Calculated properties

Calculations on interstitial He (He_i) diffusion in tetragonal dititanium nitride (P42/mnm) with r2SCAN+rVV10 on rescaled r2SCAN geometries (remark: not checked against measurements; in at least one functional the barrier is too small to resolve) yield an activation barrier for 3D migration neglecting zero-point vibrational energy of 0.52 eV and a 3D diffusion barrier with r2SCAN zero-point correction of 0.56 eV.

Calculations on the transition state of the gas-phase silylation Sc(Me-amd)Cp2 + SiH4 → Sc(SiH3)Cp2 + HMe-amd (singlet path; HMe-amd: N,N'-dimethylacetamidine, Me-amd: N,N'-dimethylacetamidinate) with ωB97X-D3(BJ) yield an imaginary frequency magnitude of 1335 1/cm, a d(Sc–H) of the additional bond between the reactants of 2.06 Å, an order of the additional scandium-hydrogen bond between the two reacting species from Mayer analysis of 0.17 and a Hirshfeld charge of the first reactant fragment of 0.13 e.

With TASK, we obtain for S on O's site near the interface of amorphous HfO2 on monolayer WS2 (0.7 Å into the amorphous HfO2 from interface 1, at a site bonded to 2 Hf) (remark: one site in one model; shallow levels aren't counted) an equilibrium charge state at EF = E_VBM of monolayer WS2 of 2 e and a net charge of the most stable defect state when the Fermi level is aligned with the CBM of the WS2 monolayer of 0.00 e.

Calculations on the aqueous cleavage of the Si-N bond of Si(OH)3-NHSi(OH)3 (a cluster model of silicon nitride) by H3PO4 (3 further explicit waters, etchant at 1 mol/L, an alternative to the lowest path found, associative path) with PBE0-D3(BJ)/SMD//B3LYP-D4 (remark: this method missed its lab check; ωB97M-V's Si-N barriers are far below those from measured etch rates) yield a Gibbs free energy barrier at 25 °C (largest rise from the reactants or any preceding minimum) of 34.1 kJ mol⁻¹.